Simulation summary

Calculations on La2Rh2Sn (C2/c) with DFT (r2SCAN) yield an interband ε_2 averaged over 800–2500 nm of 32.

With DFT (r2SCAN), we obtain for ZrRhIr (P63/mmc) an interband ε_2 averaged over 800–2500 nm of 24.

With DFT (r2SCAN), we obtain for Rh2Pt2Cu (C2/m) an interband ε_2 averaged over 800–2500 nm of 111.

With DFT (r2SCAN), we obtain for SmIr3B2 (P6/mmm) an interband ε_2 averaged over 800–2500 nm of 29.

With DFT (r2SCAN), we obtain for MoPd4Pt4 (I4/mmm) an interband ε_2 averaged over 800–2500 nm of 79.

Calculations on Sc4Ni3Ga16 (P4/mmm) with DFT (r2SCAN) yield an interband ε_2 averaged over 800–2500 nm of 42.

Calculations on Ti3NbGa2C2 (P3m1) with DFT (r2SCAN) yield an interband ε_2 averaged over 800–2500 nm of 29.

Calculations on Pd8CuSb2 (Immm) with DFT (r2SCAN) yield an interband ε_2 averaged over 800–2500 nm of 43.